Calculated properties

- ScPd2Cu (I4/mmm): DFT (r2SCAN) formation energy -0.70 eV per atom
- SrB2C2 (I4/mcm): r²SCAN+rVV10 formation energy -0.42 eV per atom
- MoN4Ti4 (I4/m): r²SCAN+SOC (remark: doubtful: it includes the strain energy of another functional's geometry) formation energy -1.64 eV per atom
- SrAu3Zn2 (P6/mmm): r²SCAN+SOC formation energy -0.51 eV per atom